According to r2SCAN+rVV10, one He atom in GeSe with an amorphous structure (at one cell's bottleneck, in a ring of 11 Ge and 5 Se atoms, centred 2.15 Å from the nearest atom of the undisturbed glass, closest contact He to Se 2.54 Å, at the transition state) (remark: a learned potential made the glass) has a highest harmonic frequency of the guest (host atoms fixed) of 510 cm⁻¹ and a 2nd highest harmonic frequency of the guest (host atoms fixed) of 330 cm⁻¹.
According to r2SCAN+rVV10, one He atom in In2O3 with an amorphous structure (most favorable site in one cell, center to nearest glass atom 2.6 Å before insertion, shortest contact after insertion 2.62 Å for He–O, no thermal motion) (remark: a learned potential made the glass) has a highest harmonic frequency of the guest (host atoms fixed) of 290 cm⁻¹, a 2nd highest harmonic frequency of the guest (host atoms fixed) of 200 cm⁻¹ and a 3rd highest harmonic frequency from the guest-only partial Hessian of 140 cm⁻¹.
According to r2SCAN+rVV10, one NO molecule in amorphous As2Se3 (at one cell's bottleneck, centred 2.6 Å from the nearest atom of the undisturbed glass, closest contact N to As 2.49 Å, at the transition state) (remark: a learned potential made the glass; the search can miss sites where the gas takes an electron or reacts; the gas only turns or shifts at the saddle; the barrier is only a lower bound for its path) has a highest harmonic frequency of the guest (host atoms fixed) of 1730 cm⁻¹, a 2nd highest harmonic frequency of the guest (host atoms fixed) of 330 cm⁻¹, a 3rd highest harmonic frequency from the guest-only partial Hessian of 200 cm⁻¹, an ω_harm of the guest (4th highest mode, fixed host) of 160 cm⁻¹ and an ω_harm of the guest (5th highest mode, fixed host) of 150 cm⁻¹.
At the r2SCAN+rVV10 level, one HCl molecule in amorphous SiO2 of ordinary density, built by bond switching (at one cell's bottleneck, in a ring of 7 Si and 7 O atoms, centred 2.36 Å from the nearest atom of the undisturbed glass, closest contact H to O 1.47 Å, at the transition state) (remark: the glass is a bond-switching model) shows a highest harmonic frequency of the guest (host atoms fixed) of 2340 cm⁻¹, a 2nd highest harmonic frequency of the guest (host atoms fixed) of 730 cm⁻¹, a 3rd highest harmonic frequency from the guest-only partial Hessian of 530 cm⁻¹, an ω_harm of the guest (4th highest mode, fixed host) of 260 cm⁻¹ and an ω_harm of the guest (5th highest mode, fixed host) of 200 cm⁻¹.
According to r2SCAN+rVV10, one H2O molecule in amorphous MgSiO3 (at one cell's bottleneck, in a ring of 1 Mg, 4 Si and 5 O atoms, centred 1.8 Å from the nearest atom of the undisturbed glass, closest contact H to O 1.57 Å, at the transition state) (remark: a learned potential made the glass; bonds of the glass change; for the intact gas, which may also react with the glass; a lower path may be missing) has a highest harmonic frequency of the guest (host atoms fixed) of 3710 cm⁻¹, a 2nd highest harmonic frequency of the guest (host atoms fixed) of 3330 cm⁻¹, a 3rd highest harmonic frequency from the guest-only partial Hessian of 1610 cm⁻¹, an ω_harm of the guest (4th highest mode, fixed host) of 950 cm⁻¹, an ω_harm of the guest (5th highest mode, fixed host) of 670 cm⁻¹ and an ω_harm of the guest (6th highest mode, fixed host) of 590 cm⁻¹.